Calculated properties

fcc Cu Σ11 (113)[11̄0] symmetric tilt GB with Ru at the boundary, substituted for Cu, areal solute concentration 3.14 atoms/nm² / r2SCAN + Landauer transport (remark: this method missed its lab check on pure metals' clean boundaries; the solute hardly binds there; the solute's site lies off the boundary plane; may not be converged) / specific resistance added to the clean boundary's: 0.519 fΩ m² / specific resistance: 0.584 fΩ m² / mean electron reflection probability: 39.8 % / Landauer conductance per area: 0.6818 ×10¹⁵ S/m²
α-cristobalite SiO₂(101) with single silanols (one OH per surface Si) at 4.9 per nm², reaction O-Hf(NEtMe)2(OH)* + H2O → O-Hf(NEtMe)(OH)2* + HNEtMe (co-reactant's ligand exchange; following O-H* + Hf(NEtMe)4 → O-Hf(NEtMe)3* + HNEtMe and then O-Hf(NEtMe)3* + H2O → O-Hf(NEtMe)2(OH)* + HNEtMe; the grafted Hf is bonded to one O and one OH of the surface), in-plane supercell area 1.63 nm² / r2SCAN+rVV10 / zero-point correction to the activation barrier (from the adsorbed state): -0.08 eV / zero-point correction to the transition-state energy (relative to the separated reactants): 0.03 eV / zero-point correction to the adsorption energy before reaction: 0.11 eV / zero-point correction to the reaction energy (from the separated reactants to the separated products): 0.07 eV
monoclinic P21/c phase of ZrO₂ with 6.25 cat.% La, a compensating O-vacancy site fraction of 1.56% and an uncompensated one of 1.56%, fully relaxed Zr₃₀La₂O₆₂ supercell, one special quasi-random structure / GGA-PBEsol (remark: not checked against measurements; the gap is narrow, which makes responses unsure) / mean static permittivity (at fixed strain): 23.4 / mean optical permittivity: 6.62 / lowest principal static permittivity (at fixed strain): 18.6 / middle principal static permittivity (at fixed strain): 23.8 / highest principal static permittivity (at fixed strain): 27.7
AuAl2 in Fm-3m, F migration by the interstitial mechanism, at the highest saddle for diffusion in three dimensions, F next to 3 Al / r²SCAN / vibrational energy ħω of F in the fixed host (lower of two modes across the path): 25 meV / vibrational energy ħω of F in the fixed host (higher of two modes across the path): 39 meV
gas-phase dissociative electron attachment e⁻ + AlH2(NMe2) → AlH(NMe2)⁻ + H / CCSD(T)//ωB97X-D3(BJ) (remark: not checked against measurements) / thermochemical threshold energy at 0 K: 2.55 eV
OH adlayer on the Si-terminated TaSi₂(101̄2) surface, slab cell with a surface area of 1.53 nm² / RPBE//rev-vdW-DF2 (remark: not checked against measurements) / mean formation energy per adsorbate (0.7 per nm², against H2O(g) and H2(g)): -0.73 eV / mean formation energy per adsorbate (2.0 per nm², against H2O(g) and H2(g)): -0.74 eV
clean (0001) facet of Ru, reaction [CHO2]* + HfCl4 → Cl* + [CHO2]HfCl3* at a full inhibitor layer of HCOOH (bound by HCOOH → CHO2* + ½ H2; 7.6 per nm²), in-plane cell area 1.57 nm² / rev-vdW-DF2//r2SCAN+rVV10 (remark: not checked against measurements) / reaction energy (from the separated reactants to the adsorbed products): -0.97 eV
aqueous-phase reaction of HF₂⁻ with GeH(GeH₃)₂-GeH₃ (Ge cluster model) that breaks the Ge-Ge bond, adduct-free direct pathway, 1 M etchant, 3 added explicit waters / ωB97M-V/SMD//B3LYP-D4 (remark: this method missed its lab check) / Gibbs energy of the reactant complex relative to the separated reactants (25 °C): 26.7 kJ/mol / Gibbs energy of the transition state relative to the separated reactants (Ge-F forms, Ge-Ge breaks and H transfer, 25 °C): 156.3 kJ/mol / Gibbs energy of the product complex relative to the separated reactants (25 °C): 39.3 kJ/mol